Task: estimate the PBEsol result for tetragonal BGe₂P (I4̄2d).
Answer: enthalpy of formation 0.00 eV per atom

Task: estimate the r2SCAN+rVV10 result for tetragonal ordered Ta₀.₅Nb₀.₅Co₃ (P4/mmm).
Answer: enthalpy of formation -0.03 eV per atom

Q: What does optB88-vdW give for rhombohedral In₂Al₅Sb₇ (R3m) (remark: doubtful: it includes the strain energy of another functional's geometry)?
A: The enthalpy of formation is -0.20 eV per atom.

Task: estimate the SevenNet-l3i5 (machine-learned potential) result for rhombohedral Tl₂FBr (R3̄m).
Answer: enthalpy of formation -1.31 eV per atom